compound, space group, case, method, calculated energy gap [eV], lab value
Pd3Au4FeMn, P-1, "P-1 ordering, 67% unlike pairs", PBEsol+DMFT, 0.00, -
Pd2Pt3Fe2, C2/m, -, PBEsol+DMFT, 0.00, -
VNbGe2, P-6m2, at 5 GPa, PBEsol+SOC, 0.00, -
CsBrCl2, P63/mmc, -, GLLB-SC, 4.71, -
NbS2, P-6m2, -, rev-vdW-DF2, 0.00, "NbS2 (phase not stated): band gap 0 eV (a metal, no gap)"
C6H14F2N2O10Sn2, P-1, -, sX-LDA, 3.77, -
Hg4BeMgS6, Cm, -, HSE, 1.69, -
InAu3Mg4, P4/mmm, -, r²SCAN, 0.00, -
AlGa4P5, R3m, +2.4% (0001) biaxial strain, r²SCAN, 1.59, -
SnAu2Al2, P3m1, -, LAK, 0.00, -
Cr2InLuO8, P-3m1, -, DSH, 2.96, -
coesite (SiO2), C2/c, -, HSE, 7.69, "SiO2 (quartz, P3121): band gap 9.0 eV (approximate)"
AlAgRu3Ta3, Pmm2, -, r2SCAN+SOC, 0.00, -
SrAg2GeS3Se, P2, -, M06-SX, 1.46, -
SnSTe, P3m1, -, HSE06+D3(BJ), 0.00, -
HfCo6Ge6, P6/mmm, +1.6% biaxial strain in the (10-10) plane, GGA-PBEsol, 0.00, -